formula  symmetry  theory  theoretical band gap [eV]
Rb6MnCl8  Fm-3m  HSE06  4.89